Calculated properties

Compound	Symmetry	System	Method	Surface energy per unit area [J/m^2]
CdTe$_{2}$	Pa$\bar{3}$	(210)-oriented surface	DFT (r2SCAN)	0.28
CaYTa$_{2}$O$_{3}$N$_{3}$	R3	(01$\bar{1}$2)-oriented surface	DFT (r2SCAN)	1.55